* a single Pt adatom on Ir(111): r²SCAN+rVV10 distance to the nearest Ir atom (at its lowest site) 2.56 Å, height above the clean surface's outermost atom (at its lowest site) 2.04 Å, Bader charge (at its lowest site) -0.15 e, magnitude of its Hirshfeld spin moment (at its lowest site) 0.00 μB, energy in the hcp hollow less that in the fcc hollow 0.075 eV